First-principles data

Formula, Symmetry, Case, Functional, Remark, Result
monoclinic HfO2, P21/c, "Se on O's site, charge +2, on the O site with 3 Hf at 2.04 to 2.14 Å, atom: Se with 2 O at 1.92 to 2.34 Å and 8 Hf at 2.53 to 3.47 Å, part of the defect", HSE06 ΔSCF on r2SCAN geometries, "such values missed their lab check, which had only other elements", Se 3d binding energy minus that of selenium substituting for oxygen in charge state 0 2.77 eV
reaction Ru(cymene)(chd)(g) + 5/2 CH3OH(g) → Ru(s) + 8 C2H4(g) + 5/2 CO(g), -, "chd: 1,3-cyclohexadiene, cymene: p-cymene", r2SCAN+rVV10//rev-vdW-DF2, "this method missed its lab check, putting depositions too far uphill", reaction energy (electronic) 7.54 eV; reaction free energy at 200 °C with each gas at 1 bar 1.22 eV; reaction free energy at 300 °C with each gas at 1 bar 0.06 eV; reaction free energy at 400 °C with each gas at 1 bar -1.10 eV
"Ta(NMe2)5 adsorbed on W(110), with half a layer of O in threefold hollows (2×1)", -, "coverage 0.88 per nm², intact", r2SCAN+rVV10, -, "energy cost of deforming the surface to its adsorbed geometry 0.05 eV; ΔE_def of the adsorbate 0.23 eV; interaction energy (E_int) of the distorted fragments, adsorbate and surface -1.61 eV; nonlocal dispersion contribution to the adsorption energy -1.06 eV"
P42/nmc-phase HfO₂ with 1.56% O-site vacancies left uncompensated, -, "clamped to the polar phase's (111) plane at +2% biaxial strain, in its own lowest orientation, Hf32O63 cell", r2SCAN+rVV10, "not checked against measurements; the tetragonal cell is distorted, and is tetragonal only on average", mean high-frequency relative permittivity 4.84
zinc blende Si₀.₅Ge₀.₅, -, "Si-site Sb (Sb_{Si}), an ordered alloy, in its lowest form at each charge", r2SCAN meta-GGA, not checked against measurements, "triply degenerate eigenvalue of the elastic dipole tensor (q = +1, E_F = E_v, > 0 for dilatation of the crystal) 7.3 eV"
amorphous SiO2 with 4.1 OH per nm², -, "Mo(CO)6 adsorbed on a full inhibitor layer of acetic acid (bound by AcOH + OH* → C2H3O2* + H2O; 3.4 per nm²), 1.45 nm² cell", rev-vdW-DF2//r2SCAN+rVV10, not checked against measurements; one patch of a glass that a learned potential made; the slab has a lower form, "adsorption energy of the intact molecule, negative when bound -0.55 eV"
surface step CH₂CCHCH* + O* → CH₂CCHC* + OH* on the (111) face of iridium, -, -, rev-vdW-DF2, -, "length of the breaking C-H bond in the transition state 1.41 angstrom; H–O distance in the transition state, forming bond 1.24 angstrom; ν_imag of the transition state (magnitude, slab frozen) 1586 1/cm; net Bader charge on the adsorbate in the activated complex -1.07 e; ΔE_ZPE‡ for the forward reaction -0.15 eV"
"h-BN monolayer, free-standing, with a 21.8° tilt grain boundary of 5- and 7-membered rings with like-atom N-N bonds, and one Al atom", -, -, RPBE on r2SCAN+rVV10 geometries, "the same calculation in r2SCAN+rVV10 missed its lab check; the highest hop lies on one face, not in the crossing", "energy at the top of the pass-through barrier, relative to the atom far from the sheet 0.30 eV; transition-state energy of through-layer migration, adatom on the pristine layer as reference 0.26 eV"
rhodium aluminide, Pm-3m, "substitutional Cu on the Al sublattice at an anti-phase boundary on (110), with a shift of 1/2[1-11], after sliding sideways from the ideal structure", RPBE on r2SCAN geometries, not checked against measurements, "ΔE_seg (site adjacent to the fault plane, nearest position, negative = segregation favored) 0.520 eV; ΔE_seg (most favorable site near the fault, negative = segregation favored) 0.274 eV"
Al(CH3CH(CH2)CH3)(EtCp) adsorbed on Al/Ir-terminated IrAl(110), -, -, rev-vdW-DF2, -, shortest Al–Ir bond length between adsorbate and surface 2.53 angstrom; shortest adsorbate-surface Al-Al bond length 2.56 angstrom; shortest C–Ir bond length between adsorbate and surface 2.21 angstrom; shortest C–Al bond length between adsorbate and surface 2.26 angstrom; longest Al-C bond length in the adsorbate 2.23 angstrom; d_max(C-C) within the adsorbate 1.54 angstrom
c-boron nitride, -, "N self-interstitial (Nᵢ), charge 0, spin 1/2, about D2 symmetry, nucleus: B with 4 N at 1.54 to 1.58 Å, 2.5 Å from the atom with the most spin, mean of 4 alike", HSE06 hybrid DFT, in a test radical the isotropic part was over 25% off the all-electron value, principal ¹¹B hyperfine coupling constant of smallest magnitude -0.22 MHz; intermediate-magnitude principal value of the ¹¹B hyperfine tensor -0.54 MHz; principal ¹¹B hyperfine coupling constant with the largest absolute value 2.38 MHz; core polarisation term of the ¹¹B isotropic HFCC 0.08 MHz
beta-silicon nitride, P6₃/m, "O-C pair (Oᵢ–C_{N}), charge +1, on the N site with 3 Si at 1.73 Å, atom: Si with 1 O at 1.62 Å and 3 N at 1.67 to 1.70 Å, 1.6 Å from the defect", PBEsol ΔSCF on r2SCAN geometries, such values missed their lab check; the frozen core may make Si's shifts 10 to 20% too large, change in silicon 2p binding energy from its perfect-crystal value 0.84 eV
the aqueous cleavage of the Si-N bond of Si(NH2)3-NHSi(CH3)3 (a cluster model of SiCN) by water (helped by H3PO4), -, "3 further explicit waters, etchant at 1 mol/L, associative path", ωB97M-V/SMD//B3LYP-D4, this method missed its lab check, "relative electronic energy of intermediate 3 (adduct, separated reactants as zero) -149.5 kJ mol⁻¹; electronic energy of the fourth transition state relative to the separated reactants (Si-O forms) -115.7 kJ/mol; electronic energy change from the separate reactants to the fourth intermediate (adduct) -146.1 kJ mol⁻¹; fifth-intermediate (adduct) electronic energy referenced to the reactants at infinite separation -168.5 kJ mol⁻¹; electronic energy of the sixth transition state relative to the separated reactants (H transfer) -153.5 kJ/mol; electronic energy of the sixth intermediate relative to the separated reactants (adduct) -196.6 kJ/mol"
ReTiSi, P-62m, r2SCAN structure, HSE06 + Boltzmann transport with a constant mean free path, the same calculation in r2SCAN missed its lab check; so anisotropic that a polycrystal's value can lie far from the mean, apparent carrier concentration from the magnitude of the mean Hall coefficient at 295 K 0.545 ×10²² cm⁻³; carrier Hall mobility normalised to a mean free path of 1 nm at 295 K 3.13 cm2/V·s
aqueous cleavage of the Si-O bond of Si(OSi(OH)3)F2-OSi(OH)3 (a cluster model of SiO2) by HF with H3O⁺, -, "3 further explicit waters, etchant at 1 mol/L, its parts already together, associative path", ωB97M-V/C-PCM//B3LYP-D4, "this method missed its lab check; in ωB97M-V/SMD it lies below a neighboring minimum, so is no barrier from that side", "relative free energy of the second transition structure (H transfer) at 25 °C, with the sum of the isolated reactants set to zero 42.5 kJ mol⁻¹; Gibbs free energy of TS3 (Si-O bond cleavage) relative to the separated reactants at 25 °C 35.1 kJ mol⁻¹"
amorphous In-Ga oxide (In:Ga = 1:2), -, "Ga atom (bonded to 4 O at 1.81 to 1.95 Å), defect-free, quenched sample 2", r2SCAN meta-GGA, such values missed their lab check; a learned potential made the glass, ⁷¹Ga C_Q 21.3 MHz; electric field gradient asymmetry parameter 0.88
bare Cu(111), -, "C atom (bonded to H, 2 C and Hf; one of 10 alike) of intact adsorbed HfCp2Cl2, coverage 1.14 per nm²", r2SCAN ΔSCF on r2SCAN+rVV10 geometries, "its lab check passed, but had no case like this", carbon 1s electron binding energy below the Fermi level after calibration against a single experimental peak 284.86 eV
IGZO, P2/m, "O-W pair (Oᵢ–W_{In}), with its cations ordered, in its lowest form at each charge", HSE06 hybrid DFT, not checked against measurements, "defect level E(+3/+1) − E_v, hydrostatic strain with ΔV/V₀ = -1.5% 1.426 eV; defect level E(+3/+1) − E_v, hydrostatic strain with ΔV/V₀ = +1.5% 1.531 eV; (+3/+1) charge transition level above the VBM at -2% biaxial strain in the (001) plane 1.678 eV; (+3/+1) charge transition level above the VBM at +2% biaxial strain in the (001) plane 1.333 eV; (+3/+1) charge transition level above the VBM at -1% strain under uniaxial stress along [100] 1.510 eV; (+3/+1) charge transition level above the VBM at +1% strain under uniaxial stress along [100] 1.451 eV"
the reaction AlCl* → Al* + Cl* on Rh(111), -, -, RPBE//rev-vdW-DF2, -, E_a from the adsorbed reactant 1.36 eV; E_TS relative to the gas-phase reactant -1.51 eV
gas-phase reaction Ta((CH3)3CN)(N(CH3)2)3 → Ta((CH3)3CN)(CH3NCH2)(N(CH3)2) + HN(CH3)2, -, -, CCSD(T)//PBE0-D3(BJ), the same calculation in ωB97M-V missed its lab check on main-group barriers; the saddle lies below the separated products, activation enthalpy at 298 K (one step) 159.4 kJ mol⁻¹
gas-phase ion-pair formation e⁻ + As(vinyl)3 → As(vinyl)2⁺ + C2H3⁻ + e⁻, -, -, CCSD(T)//ωB97X-D3(BJ), not checked against measurements, "E_th (thermochemical, 0 K) 9.66 eV"
Si-O bond breaking by H₃PO₄ in the water-solvated Si(CH₃)(OH)₂-OSi(OH)₃ cluster model of a low-permittivity organosilicate, -, "3 further explicit waters, etchant at 1 mol/L, a second alternative to the lowest path found, associative path", LC-ωPBE-D3(BJ)/SMD//B3LYP-D4, this method missed its lab check, "ΔG‡(25 °C, largest rise from reactants or any earlier minimum) 95.2 kJ mol⁻¹"
bare C54-phase TiSi₂(001), -, "reaction Ru(tmm)(CO)3 → Ru(CO)3* + tmm* (Ru(tmm)(CO)3 = tricarbonyl(trimethylenemethane)ruthenium) at a full inhibitor layer of bis(dimethylamino)dimethylsilane (bound by SiMe2(NMe2)2 → SiC4H12N* + C2H6N*; 1.3 per nm²), less one molecule per cell,, 1.57 nm² cell", r2SCAN+rVV10, not checked against measurements; other bonds change too; the slab has a lower form, E(adsorbed products) − E(separated reactants) -3.30 eV
single Li atom on freestanding graphene with a double vacancy, -, -, HSE06+rVV10 on r2SCAN+rVV10 geometries, the same calculation in r2SCAN+rVV10 missed its lab check, "binding energy at the most stable site, relative to the free atom (positive = bound) 2.39 eV; energy at the top of the pass-through barrier, relative to the atom far from the sheet -0.99 eV; ΔE_min (ref. adatom on pristine sheet) -1.07 eV; transition-state energy of through-layer migration, adatom on the pristine layer as reference 0.34 eV"
wurtzite GaN with Li on 8.33% of the cation sites and Nb on 8.33% of the cation sites, -, "stress-free, one quasi-random Ga40Li4Nb4N48 cell, lowest unconstrained path found for polarization reversal in 48 formula units", HSE06 on r2SCAN+rVV10 geometries, not checked against measurements, energy barrier for polarization reversal 81.5 meV per formula unit
molybdenum, Im-3m, "substitutional Ta on the Mo site at the 1/2⟨111⟩ 71° mixed dislocation, Burgers vector 1/2⟨111⟩, line along ⟨111⟩, glide plane (110), one defect per 8.1 Å of line", DFT (PBEsol), -, "nearest-neighbor distance of Ta at the dislocation core 2.72 angstrom; Löwdin charge on Ta at the dislocation core 0.08 e; distance of the lowest-energy site from the dislocation core centre 2.4 angstrom; excess Voronoi volume of the lowest-energy site, evaluated in the undecorated dislocation core 12.4 %"
ferroelectric t-BaTiO₃(001) (P4mm) between (001)-oriented platinum plates with no voltage across them, -, "25 cation planes thick, ending in TiO2, fcc Pt strained to fit the film, abrupt single-domain model, planes counted from the interface that the polarization points away from", r2SCAN+rVV10, not checked against measurements, out-of-plane polar offset Δz(cation–anion) at cation plane 7 0.12 angstrom; out-of-plane polar offset Δz(cation–anion) at cation plane 8 0.10 angstrom; out-of-plane polar offset Δz(cation–anion) at cation plane 9 0.12 angstrom; out-of-plane polar offset Δz(cation–anion) at cation plane 10 0.10 angstrom; out-of-plane polar offset Δz(cation–anion) at cation plane 11 0.12 angstrom; out-of-plane polar offset Δz(cation–anion) at cation plane 12 0.10 angstrom
scandium digermanide, Cmcm, "(011) top surface, current along [100], single crystal with fully diffuse surfaces", r2SCAN + a Boltzmann size-effect model, not checked against measurements; its bulk resistivity comes from a calculation that missed its lab check, resistivity of a 5 nm wide square wire at 295 K 48.9 micro-ohm cm; resistivity of a 10 nm wide square wire at 295 K 33.6 micro-ohm cm; resistivity of a 20 nm wide square wire at 295 K 26.0 micro-ohm cm
HF on the fully Ge–Cl terminated Ge(111) surface, -, "coverage 0.80 per nm², intact", RPBE-D3//r2SCAN+rVV10, not checked against measurements, adsorption energy (negative if bound) -0.14 eV
"H on the O sublattice at the 180° domain boundary on (010) in polar orthorhombic Hf₀.₅Zr₀.₅O₂ (Pca2_1, No. 29)", -, "with the tetragonal pattern reversed and the polar layers in register, which is locally Pbca, cations ordered in planes that alternate along c, charge +1, defect at (0.25, 0.75, 0.25) of the non-polar parent's cell, 3-fold O site, one defect per 53 Å² of wall", LDA on r2SCAN+rVV10 geometries, "not checked against measurements; uncorrected for its images' field, which can attract the wall", "binding energy between defect and domain wall, E_b > 0 for attraction 0.004 eV; absolute domain-to-domain energy difference of the defect 0.001 eV"
"cleavage of chlorine from surface-bound SiBr₃Cl, with SiBr₃ and Cl both staying adsorbed, on TaSi₂(10-12) terminated by silicon", -, -, RPBE//rev-vdW-DF2, not checked against measurements, ΔE_r (each adsorbed species calculated separately) -0.69 eV
amorphous InGaO_x (In/Ga = 1/5), -, "O atom (bonded to 3 Ga at 1.85 to 1.95 Å), defect-free, quenched sample 2", HSE06 on r2SCAN geometries, such values missed their lab check; a learned potential made the glass, ¹⁷O quadrupolar coupling constant C_Q 5.86 MHz